Computed values

LAK + Boltzmann transport with a constant mean free path predicts that AlB2-type TaB<sub>2</sub> (P6/mmm) (relaxed using the r2SCAN functional) (remark: the same calculation in r2SCAN missed its lab check) has an apparent carrier concentration from the magnitude of the mean Hall coefficient at 295 K of 5.59 ×10²² cm⁻³ and a μ<sub>H</sub>(295 K) per nm of mean free path of 1.96 cm² V⁻¹ s⁻¹. rev-vdW-DF2 predicts that the SiCl<sub>4</sub> adsorption complex on clean Pd(111) (molecularly adsorbed at 0.95 per nm²) (remark: the same calculation in r2SCAN+rVV10 missed its lab check; at best metastable, as a reacted form is lower in r2SCAN+rVV10) has an E<sub>slab</sub>+ads − E<sub>slab</sub> − E<sub>ads</sub>,free of -0.65 eV. LAK on r2SCAN geometries gives a Ga atom (bonded to 4 O; 3.95 Å from the defect) at an O vacancy holding two H (charge +2; as one H on metal and a hydroxyl; the missing O was bonded to 1 In, 1 Ga and 1 Zn; nearest metals Ga at 2.1 Å, Zn at 2.5 Å, In at 2.7 Å, Zn at 3.3 Å and Ga at 3.5 Å) in amorphous multicomponent oxide with In, Ga and Zn cations in a mole ratio of 1:3:6 (remark: such values missed their lab check; a learned potential made the glass) a ⁷¹Ga quadrupolar coupling constant C_Q of 22.3 MHz. LAK on r2SCAN geometries gives a Ga atom (neighbours O at 1.87, 1.91, 1.96, 1.97 and 1.99 Å; nearest metal Ga at 2.87 Å; 6.83 Å from the defect) at an O vacancy holding two H (charge +1; as one H on metal and a hydroxyl; the missing O was bonded to 3 Ga; nearest metals Ga at 2.0 Å, Ga at 2.2 Å, Ga at 2.6 Å, Ga at 2.7 Å and Ga at 2.9 Å) in amorphous Ga2O3 (remark: a learned potential made the glass; this form is never the stable one in HSE06) an integrated s spin density within the atom's PAW sphere of 0.004 electrons, a l = 1 projected spin population in the atom's PAW augmentation sphere of 0.002 electrons and an atomic d spin population ρ<sub>d</sub> within the PAW radius of 0.001 electrons. PBEsol on HSE06 geometries predicts that N on Ga's site in wurtzite GaN (P63mc) (charge +1, spin 1/2, about C3v symmetry, nucleus: Ga with 4 N at 1.91 to 2.04 Å, 2.91 Å from the atom with the most spin, mean of 3 alike) has a nuclear quadrupole coupling constant (NQCC) of gallium-69 of 26.5 MHz and a spin-up minus spin-down electron count in the atom's Voronoi cell of 0.018 electrons. GGA-PBEsol gives lanthanum-doped tetragonal HfO<sub>2</sub> (space group P42/nmc) with La on 12.5% of its cation sites and compensating vacancies on 3.12% of its O sites (epitaxial constraint: polar phase (111), biaxial strain 0%, orientation of lowest energy for this phase, 1 SQS, Hf<sub>28</sub>La<sub>4</sub>O<sub>62</sub>) (remark: the same calculation in r2SCAN+rVV10 missed its lab check; the tetragonal cell is distorted, and is tetragonal only on average; nearer to cubic than to tetragonal) an average clamped static dielectric constant of 31.6, a strain-clamped static relative permittivity normal to the film, c axis at about 55° to the normal of 28.2, a lowest principal static dielectric constant at constant strain of 26.0, a second-largest principal static permittivity at constant strain of 26.5 and a largest principal static dielectric constant at fixed strain of 42.4. PBE0-D3(BJ)//ωB97X-D3(BJ) predicts that the Cl-loss channel forming YO⁻ in DEA to gaseous YOCl (remark: not checked against measurements) has a thermochemical reaction threshold ΔE(0 K) of 3.47 eV. LDA on r2SCAN+rVV10 geometries predicts that a freestanding (-111)-oriented monoclinic HfO<sub>2</sub> (P21/c) thin film with a thickness of 6 cation layers (clean surfaces, 2 Dy substituting for Hf and 1 O vacancy per 44 Å² cell, dopants in the subsurface (second) cation layer) (remark: the same calculation in r2SCAN+rVV10 missed its lab check) has a segregation energy from the film's middle (negative if favorable) of -0.372 eV per Dy. LDA predicts that AlN (wurtzite), Ca content 16.7% and Si content 16.7% of cation sites (unstressed, one Al<sub>32</sub>Ca<sub>8</sub>Si<sub>8</sub>N<sub>48</sub> SQS, uniform polarity inversion across the flat-layer hexagonal state) (remark: the same calculation in r2SCAN+rVV10 missed its lab check; real films switch at far lower fields) has an intrinsic coercive field for forward switching, from the steepest slope of the energy path of 32.6 MV/cm and an intrinsic coercive field from max. dE/dP along the path, backward switching of 33.1 MV/cm. r²SCAN predicts that the asymmetric 33.6° grain boundary (-2 -13 5)/(-3 -3 2) (Σ33) in fcc Rh has a V<sub>xs</sub>/A of 0.37 Å and a nearest-neighbor Rh-Rh distance (shortest) of 2.35 Å. RPBE//rev-vdW-DF2 predicts that the elementary step CCHCHC(C)CHC* + * → CCHCHCCHC* + C* on Ru(0001) has an activation barrier relative to the adsorbed reactant of 0.83 eV. r²SCAN gives Ga on Zn's site next to Sn on Zn's site in wurtzite ZnO (P63mc) (charge +1, atom: O with 1 Ga at 1.84 Å and 2 Zn at 2.00 Å, 1.8 Å from the defect) a ground-state q<sub>Bader</sub>(O) of -1.30 e and a shift in the QTAIM atomic charge of O from its value in the defect-free crystal of -0.03 e. r²SCAN predicts that vacancy-assisted diffusion of substitutional P on N sites in cubic BN (path: the lowest for long-range travel, charge +1) (remark: a rival form or path lies close; not checked against measurements) has an activation energy for migration under hydrostatic strain, volume change -1.5% of 7.363 eV, an activation energy for migration under hydrostatic strain, volume change +1.5% of 7.089 eV, a migration energy at -2% biaxial strain in the (001) plane for the most favorable orientation of 6.853 eV, a migration energy at +2% biaxial strain in the (001) plane for the most favorable orientation of 6.493 eV, a migration energy at -1% strain under uniaxial stress along [110], most favorable orientation of 7.199 eV and a migration energy at +1% strain under uniaxial stress along [110], most favorable orientation of 7.038 eV. r²SCAN gives V_O near the a-HfO<sub>2</sub>/a-Al<sub>2</sub>O<sub>3</sub> interface (interface 2, depth 4.2 Å into a-Al<sub>2</sub>O<sub>3</sub>, 3 aluminum neighbors) (remark: one site in one model; a nearby site is lower; a lower state of another sort isn't counted; a lower structure may be missing; the same calculation in HSE06 missed its lab check) a (+2/0) charge transition level above the VBM of amorphous HfO<sub>2</sub> of 2.85 eV. r²SCAN gives Cl substituting for Ti at the coincidence interface of C54 TiSi2(001) with Ti-terminated TiN(111) (solute coverage of one atom per 1.38 nm², surface unit cells matched 7:19, relative rotation 4.2°, -3.1% and -3.6% strain on TiN, a < b < c setting) (remark: this method missed its lab check; an idealized interface, with no sites tried inside the TiN; the host has moments that may be an artifact; the interface was relaxed in a higher electronic state; the conductor would break within itself first) a free-surface minus interface segregation energy per solute atom (Rice-Wang, negative = embrittling), with the solute on the TiN fracture surface of -3.94 eV and a solute effect on work of separation, ΔW<sub>sep</sub> per unit area, solute on the TiN cleavage surface of -0.46 J/m^2. LAK on r2SCAN geometries gives an In atom (bonded to 5 O; 2.56 Å from the defect) at interstitial H (charge +1; as a hydroxyl; nearest metals In at 2.6 Å, In at 2.6 Å, In at 3.0 Å, Ga at 3.0 Å and Zn at 3.3 Å) in low-density a-InGaZnO<sub>4</sub> model with ρ = 4.75 g·cm⁻³ (remark: such values missed their lab check, which had only other elements; a learned potential made the glass; the sign means little, as η is near 1) a C_Q(¹¹⁵In) of 229 MHz.